Computed values

Task: estimate the optB88-vdW//rev-vdW-DF2 result for (CH3)2NNH2 adsorbed on the (0001) face of ruthenium with an existing adlayer of 2.5 acac/nm² (1.59 nm² cell, acac: acetylacetonate) (remark: the same calculation in rev-vdW-DF2 missed its lab check on clean surfaces; the clean surface's cell may differ in width).
Answer: change in adsorption energy from the clean surface (positive if weaker) 0.48 eV

Q: What does r²SCAN+rVV10//rev-vdW-DF2 give for Rh(CH2CHCH2)3(ads) on CH2CHCH2-precovered Rh(111) with a CH2CHCH2 areal density of 3.2 × 10^14 cm⁻² (surface cell area 1.57 nm²) (remark: the same calculation in rev-vdW-DF2 missed its lab check on clean surfaces; it may split as it lands; the slab's lower magnetic state isn't used; it binds differently on the clean surface)?
A: The change in adsorption energy from the clean surface (positive if weaker) is 1.73 eV.

Q: What does optB88-vdW//rev-vdW-DF2 give for IrCl(CO)3(ads) on NH-precovered Ir(111) with a NH areal density of 5.8 × 10^14 cm⁻² (surface cell area 1.03 nm²) (remark: the same calculation in rev-vdW-DF2 missed its lab check on clean surfaces; a bond is so stretched that an adsorbate may be little more than its pieces; the layer rearranges into a higher form than its reference, and a lower one may exist; it may split as it lands)?
A: The change in adsorption energy from the clean surface (positive if weaker) is 0.46 eV.

Task: estimate the optB88-vdW//rev-vdW-DF2 result for Mo(PhEt)2 adsorbed on Mo(110) precovered with 9.1 H per nm² (1.75 nm² cell, PhEt: ethylbenzene) (remark: the same calculation in rev-vdW-DF2 missed its lab check on clean surfaces).
Answer: change in adsorption energy from the clean surface (positive if weaker) 0.25 eV

Task: estimate the RPBE//rev-vdW-DF2 result for SiHCl2 on tetragonal MoSi2(112), Si-terminated, precovered with C6H6 (1.8 nm⁻²) (surface cell area 1.65 nm²) (remark: the same calculation in rev-vdW-DF2 missed its lab check on clean surfaces; an adsorbed state may be short-lived; the clean surface's cell may differ in width).
Answer: change in adsorption energy from the clean surface (positive if weaker) 0.31 eV

Q: What does RPBE//rev-vdW-DF2 give for RuCl2(CO)3 on Ru/Si-terminated CsCl-type RuSi(110) precovered with 4.1 I atoms per square nanometre (surface cell area 0.97 nm²) (remark: the same calculation in rev-vdW-DF2 missed its lab check on clean surfaces; it binds differently on the clean surface)?
A: The change in adsorption energy from the clean surface (positive if weaker) is 0.88 eV.

Task: estimate the RPBE//rev-vdW-DF2 result for SiHCl3 adsorption on NiSi(111) terminated by both Ni and Si, bearing 1.9 preadsorbed ethylcyclopentadienyl ligands per nm² (surface cell area 1.54 nm²) (remark: the same calculation in rev-vdW-DF2 missed its lab check on clean surfaces; the clean surface's cell may differ in width).
Answer: change in adsorption energy from the clean surface (positive if weaker) 0.11 eV

Q: What does r²SCAN+rVV10//rev-vdW-DF2 give for SiH3SiH2SiH2 adsorbed on Si-terminated TaSi2(10-12) precovered with 9.2 Cl per nm² (1.53 nm² cell) (remark: the same calculation in rev-vdW-DF2 missed its lab check on clean surfaces; the surface itself rearranges; the layer rearranges into a higher form than its reference, and a lower one may exist; an adsorbed state may be short-lived; the layer has a lower arrangement that the search missed; may include a further rebuilding of the surface; the layer is metastable)?
A: The change in adsorption energy from the clean surface (positive if weaker) is 2.39 eV.